| formula | space group | system | functional | remark | result |
|---|---|---|---|---|---|
| Li3AgH8N4 | I-4 | +3% equibiaxial strain in (001), other strain components zero | PBEsol | - | average nearest-neighbor distance ⟨d_NN⟩ 1.315 Å; d_min(Ag–first shell) 2.421 Å; maximum first-shell Ag–neighbour separation r_max 2.738 Å |
| PbBeAs2 | R3m | uniaxial strain ∥ [11-20]: -3.6%, transverse dimensions constant | PBE | - | average nearest-neighbor distance ⟨d_NN⟩ 2.404 Å; d_min(Be–first shell) 2.302 Å; maximum first-shell Be–neighbour separation r_max 2.346 Å |
| perovskite-type rubidium niobate | Amm2 | -1.2% [001] uniaxial strain | PBEsol | doubtful | average nearest-neighbor distance ⟨d_NN⟩ 2.082 Å; d_min(O–first shell) 1.875 Å |
| matlockite-type BaFCl | - | +2.4% equibiaxial strain in (001), other strain components zero | PBE | - | average nearest-neighbor distance ⟨d_NN⟩ 2.893 Å; d_min(Ba–first shell) 2.703 Å; maximum first-shell Ba–neighbour separation r_max 2.703 Å |
| Pt3GeO4 | Cm | on the lattice of Sn3GeO4 | rev-vdW-DF2 | - | average nearest-neighbor distance ⟨d_NN⟩ 2.023 Å; average Pt-site bond length (4 nearest neighbors) 2.032 Å |
| NbNaSeS | P-6m2 | uniaxial strain ∥ [0001]: -2.25%, transverse dimensions constant | LDA | - | average nearest-neighbor distance ⟨d_NN⟩ 2.569 Å; d_min(Na–first shell) 2.720 Å; maximum first-shell Na–neighbour separation r_max 2.804 Å |
| CoCuAl5 | Cm | +1% biaxial strain in the (010) plane, other dimensions held | PBEsol | - | average nearest-neighbor distance ⟨d_NN⟩ 2.542 Å; d_min(Al–first shell) 2.473 Å; maximum first-shell Al–neighbour separation r_max 3.113 Å |
| ordered InGa0.5Al0.5O3 | Cm | sheared by +6.75% between the [001] and [010] axes | PBEsol | - | average nearest-neighbor distance ⟨d_NN⟩ 1.915 Å; d_min(Ga–first shell) 1.928 Å; maximum first-shell Ga–neighbour separation r_max 2.201 Å |
| Ag3Sb | Pmmn | +2% equibiaxial strain in (010), other strain components zero | PBE | - | average nearest-neighbor distance ⟨d_NN⟩ 3.004 Å; d_min(Sb–first shell) 3.017 Å; maximum first-shell Sb–neighbour separation r_max 3.203 Å |
| In2PBr | Pmn2_1 | uniaxial strain ∥ [100]: +3%, transverse dimensions constant | PBE+D3(BJ) | - | average nearest-neighbor distance ⟨d_NN⟩ 2.675 Å; d_min(Br–first shell) 2.778 Å; maximum first-shell Br–neighbour separation r_max 2.778 Å |
| K2As2SnS6 | P-3 | uniaxial strain ∥ [11-20]: +1.5%, transverse dimensions constant | PBEsol | - | average nearest-neighbor distance ⟨d_NN⟩ 2.472 Å; d_min(S–first shell) 2.278 Å; maximum first-shell S–neighbour separation r_max 2.581 Å |
| CrNbSi | P-62m | with the lattice vectors of NbReSi | PBE | - | average nearest-neighbor distance ⟨d_NN⟩ 2.540 Å; average Cr-site bond length (4 nearest neighbors) 2.506 Å |
| C3Si | P-4m2 | +2% equibiaxial strain in (001), other strain components zero | PBEsol | - | average nearest-neighbor distance ⟨d_NN⟩ 1.710 Å; d_min(Si–first shell) 1.844 Å; maximum first-shell Si–neighbour separation r_max 1.844 Å |
| ordered Hf0.75Zr0.25Se1.25Te0.75 | Pm | -4.5% equibiaxial strain in (001), other strain components zero | PBE+D3(BJ) | - | average nearest-neighbor distance ⟨d_NN⟩ 2.681 Å; d_min(Hf–first shell) 2.609 Å; maximum first-shell Hf–neighbour separation r_max 2.863 Å |
| Sc2InGaN4 | Pmm2 | +1% biaxial strain in the (001) plane, other dimensions held | PBE | - | average nearest-neighbor distance ⟨d_NN⟩ 2.221 Å; d_min(Ga–first shell) 2.190 Å; maximum first-shell Ga–neighbour separation r_max 2.300 Å |
| Al3In2NAs4 | R3m | with the lattice vectors of In2Ga3NAs4 | PBEsol | - | average nearest-neighbor distance ⟨d_NN⟩ 2.356 Å; mean radius of the first coordination shell around the aluminum site 2.349 Å |